{"compound": "TeMoO6", "space_group": "P4/mmm", "system": "at 4.5 GPa", "method": "DFT-r2SCAN", "calculated band gap Eg [eV]": 1.09}
{"compound": "monoclinic Ti3W9Al4 intermetallic", "space_group": "C2, No. 5", "system": "+1.6% biaxial strain in the (001) plane", "method": "DFT-PBE", "calculated band gap Eg [eV]": 0.00}